Task: estimate the r2SCAN result for Li_i-Mg_Ga in alpha-GaN (q = 0).
Answer: Bader charge of one Ga atom 3.6 Å from the defect center 1.59 e, Bader charge of one N atom 3.8 Å from the defect center -1.62 e, Bader charge of one Ga atom 4.0 Å from the defect center 1.61 e and Bader charge of one Ga atom 4.1 Å from the defect center 1.61 e